Computed values

Calculations on Ag$_{14}$Sb$_{12}$O$_{37}$ [P3, #143] with DFT-r2SCAN yield a magnetization M of 0.00 Bohr magnetons per atom.
Calculations on MnCoPd$_2$ [Fm-3m, #225] with DFT-r2SCAN yield a magnetization M of 0.63 Bohr magnetons per atom.
With DFT-r2SCAN, we obtain for Fe$_2$Co$_3$Al [P-3m1, #164] a magnetization M of 1.66 Bohr magnetons per atom.
With DFT-HSE06, we obtain for BeSi2CN2 [Cm] a magnetization M of 0.00 Bohr magnetons per atom.
Calculations on ordered Sr$_2$Ag$_3$Hg$_{0.5}$Cd$_{0.5}$As$_3$O$_{12}$ [P-1, #2] with r²SCANh yield a magnetization M of 0.00 Bohr magnetons per atom.
Calculations on LiMgMnIn$_{12}$Ga$_2$As$_{16}$ [Fmm2, #42] with r²SCAN+rVV10 (remark: the magnetic order is undecided) yield a magnetization M of 0.12 Bohr magnetons per atom.
With r²SCAN+rVV10, we obtain for TiSe$_3$ [P2$_1$/m, #11] a magnetization M of 0.00 Bohr magnetons per atom.
With DFT-r2SCAN, we obtain for Li$_{17}$Zr$_9$N$_{17}$ [P3m1, #156] a magnetization M of 0.00 Bohr magnetons per atom.
Calculations on TlSbO$_3$ [P2$_1$3, #198] with DFT-r2SCAN yield a magnetization M of 0.00 Bohr magnetons per atom.
Calculations on W2Si [Fddd] with DFT-r2SCAN yield a magnetization M of 0.00 Bohr magnetons per atom.
With DFT-r2SCAN, we obtain for Ta$_{16}$Au$_3$Ge$_3$C$_8$ [Imm2, #44] a magnetization M of 0.00 Bohr magnetons per atom.
Calculations on Ba4Hf2Nb4O13 [I4/mmm] with DFT-r2SCAN yield a magnetization M of 0.00 Bohr magnetons per atom.
Calculations on Ca$_5$Bi$_2$Se$_2$ [C2/m, #12] with r²SCAN+rVV10 yield a magnetization M of 0.00 Bohr magnetons per atom.
With r²SCANh, we obtain for Zn$_{16}$Ti$_{15}$WO$_{48}$ [R3, #146] (remark: the magnetic order is undecided) a magnetization M of 0.03 Bohr magnetons per atom.
Calculations on Rh$_2$TlAs$_2$ [I4/mmm, #139] with DFT-r2SCAN yield a magnetization M of 0.00 Bohr magnetons per atom.
With DFT-r2SCAN, we obtain for Ga$_3$Al$_2$O$_6$(AsO$_4$) [R-3, #148] a magnetization M of 0.00 Bohr magnetons per atom.